Simulation summary

When Cu3Au(111) on MoSi2(001) (molybdenum disilicide structure) is calculated with r2SCAN+rVV10, the interfacial work of separation is 3.09 J m⁻², the work of adhesion Wad (at most 2γ_metal) is 3.09 J m⁻², the contact angle θ is 26 ° and the separation between the metal and substrate slabs is 1.79 angstrom.

We ran r2SCAN+rVV10 on ZnSnP₂ (101) covered by ZnGeAs₂ (101), fit 3 and found that its interfacial work of separation is 1.86 J m⁻², its shortest cross-interface distance d_min is 2.34 angstrom and its potential step due to the interface dipole is -0.05 eV.

We ran r2SCAN+rVV10 on MgSiAs₂ (100) covered by PtSn₂ (111) (remark: this method failed a lab check: work of separation) and found that its interfacial work of separation is 1.15 J m⁻².

When RuAl₂ (101) covered by TlF (100) is calculated with r2SCAN+rVV10, the interfacial work of separation is 0.52 J m⁻², the shortest film–substrate distance is 2.76 angstrom and the interfacial dipole shift is -1.19 eV.

We ran r2SCAN+rVV10 on P-3m1 Sb2Te(0001) on R-3m Y2C(0001) and found that its interfacial work of separation is 2.20 J m⁻², its shortest film–substrate distance is 2.99 angstrom and its contact potential difference Φ(Sb₂Te) − Φ(Y₂C) is 0.46 eV.

We ran r2SCAN+rVV10 on monoclinic Ga₂O₃ (100) covered by TiAl₃ (001) (remark: this method failed a lab check: work of separation) and found that its interfacial work of separation is 1.20 J m⁻².

When CdP₂ (100) covered by Zr₃Te (110) is calculated with r2SCAN+rVV10 (remark: this method failed a lab check: work of separation), the interfacial work of separation is 3.11 J m⁻².

We ran r2SCAN+rVV10 on Ba₃P₂O₈ (0001) covered by Ti₂AlC (0001) (remark: this method failed a lab check: work of separation) and found that its interfacial work of separation is 0.64 J m⁻².